When GaSb (F-43m) with Zn on 1.56% of the Ga sites (2.7×10²⁰ cm⁻³) (periodic array of neutral dopants, at the undoped r2SCAN+rVV10 lattice, site symmetry -43m) is calculated with r²SCAN (remark: not checked against measurements), the mean Zn nearest-neighbour bond length is 2.599 Å, the off-site displacement of the zinc atom is 0.00 Å and the mean radius R$_1$ of the replaced atom's first coordination shell in the dopant-free host is 2.643 Å.